Calculated properties

Calculations on a (110) slab of orthorhombic Ti-Nb-Cu compound TiNbCu4 in Amm2 (7.7 Å thick layer) with PBEsol yield an electronic density of states near the Fermi level (within about 0.2 eV) of 0.780 states/eV per atom.

Calculations on rhombohedral lithium niobium bismuth oxide (Li2NbBiO6) in R-3 with LDA (remark: doubtful: it includes the strain energy of another functional's geometry) yield an enthalpy of formation of -2.2 eV atom⁻¹.

Calculations on a (100) slab of orthorhombic TiGeO4 in Cmmm (6.4 Å thick layer) with B3LYP yield a calculated min. direct gap of 4.633 eV.

With LDA, we obtain for a (11-20) slab of rhombohedral ordered Al0.5In0.5N in R-3m (4.6 Å thick layer) a surface formation energy of 2.4 J m-2.